Calculated properties

- monoclinic YCCl (C2/m, No. 12): r2SCAN+rVV10, from the optical spectrum ω_p,intra 3.92 eV
- orthorhombic Ta₁₅HfO₃₅ (Amm2, No. 38): r2SCAN atomic volume 12.8 A^3/atom
- rhombohedral SmKTe₂ (R3̄m, No. 166), carriers: both: PBEsol, with the gap widened to HSE06's (remark: 4f levels left out) electronic dielectric constant with a scissor shift to the HSE06 band gap 6.4, static relative permittivity ε_r with the bandgap opened to match HSE06 16.8
- tetragonal Pd₂YSi₂ (I4/mmm, No. 139), wavelength: 800, thickness: 10: PBEsol b* component in CIE L*a*b* color space 13, chroma C* 13, solar absorptance α_s (flat surface) 40 %, visible light transmittance of a film 10 nm thick 40 %, bandwidth of hyperbolic dispersion 0.00 eV, polarization-dependent reflectance difference (800 nm) 24 points
- tetragonal TaInTl₂Te₄ (I4̄2m, No. 121): r2SCAN+rVV10 wavenumber of the softest optical phonon 22 cm^-1, highest zone-centre phonon wavenumber with the longitudinal-optical (LO) correction 228 cm^-1
- Li4WO5 (I4/m): HSE06 formation enthalpy -2.21 eV atom⁻¹
- orthorhombic Bi₂S₂IBr (Pmm2, No. 25): HSE06+D3 formation enthalpy -0.47 eV atom⁻¹
- BaCu2Se2 (Pnma): r2SCAN, of the electrons alone, at long wavelengths optical index n 3.000, n_max − n_min 0.210
- cubic PaNaKr₂Cl₆ (Fm3̄m, No. 225): DD-r2SCANH with spin-orbit coupling difference between the lowest direct and fundamental band gaps (E_dir − E_g) in DD-r2SCANH 0.00 eV
- CaIr2Ge2 (I4/mmm): PBEsol electron-phonon resistivity at 300 K 15.9 uOhm cm
- zinc-blende HgO: optB86b-vdW density 9.99 g/cc, signed distance to the hull of all other phases (positive above) 165 meV/atom, DOS at the Fermi level 0.09 per eV per atom [observed: HgO (montroydite, Pnma): density = 11.23 g/cm³ (298 K)]
- rhombohedral BeCs₄Sb₂ (R3̄m, No. 166): r2SCAN+rVV10 magnetic moment 0.00 μ_B/atom
- Ni3GeSb (P-6m2): r2SCAN bandwidth of hyperbolic dispersion 0.00 eV, chroma C* 10, perceptual lightness L* 73, a* 5, b* component in CIE L*a*b* color space 8, smallest principal value of ħω_p 3.85 eV
- orthorhombic PdCs₃ClF₄ (Cmcm, No. 63): r2SCAN+rVV10 density 4.17 g/cc, signed distance to the hull of all other phases (positive above) 30 meV/atom, atomisation energy per atom 3.66 eV atom⁻¹
- rhombohedral SnCdO₃: r2SCAN electron density-of-states effective mass 0.21 mₑ, electron effective mass in the lightest direction 0.21 mₑ, effective electron mass m_n* in the direction of largest mass 0.22 mₑ, energy separation to the next conduction band at the CBM 4.56 eV, hole density-of-states effective mass 14.77 mₑ, lowest hole effective mass in any crystal direction 2.06 mₑ
- rhombohedral PtBa₂I₂ (R3̄m, No. 166): r2SCAN+rVV10 formation enthalpy -1.42 eV atom⁻¹